Calculated properties

Within r2SCAN with HSE06 band edges, C replacing O (C_O) in Ba4O10Ti3 (Fmm2) (site 8d at 0.24 0 0.27, in the growth that favours it most) (remark: further charges may be stable) is found to have a formation energy with Fermi level at valence band top (charge -2) of 9.48 eV.
A Cu interstitial defect next to Y replacing Hf (Cu_i–Y_Hf) in monoclinic hafnium(IV) oxide was studied in PBE0, where its binding energy (positive if they attract) (Y_Hf(-1) + Cu_i(+3) → Y_Hf–Cu_i(+2)) equals 0.89 eV, its binding energy (positive if they attract) (Y_Hf(-1) + Cu_i(+2) → Y_Hf–Cu_i(+1)) equals 0.62 eV, its binding energy (positive if they attract) (Y_Hf(-1) + Cu_i(+1) → Y_Hf–Cu_i(0)) equals 0.35 eV and its binding energy (positive if they attract) (Y_Hf(-1) + Cu_i(-1) → Y_Hf–Cu_i(-2)) equals 0.00 eV.